DFT results

Q: What does DFT-HSE06 give for the neutral V_{Sn} defect in Mg3CdSn2O8 in C2/m (supercell of 28 atoms)?
A: The computed maximum gap around the Fermi energy is 1.269 eV, the computed ε(lowest unoccupied) − ε(highest occupied) is 0.000 eV, the cell spin magnetic moment is 4 Bohr magnetons and the largest local spin magnetic moment μ_spin is 0.802 Bohr magnetons.